revPBE gives CrN (I4/mmm) (remark: doubtful) a DOS within ~0.4 eV of E$_{F}$ of 0.362 states/eV per atom.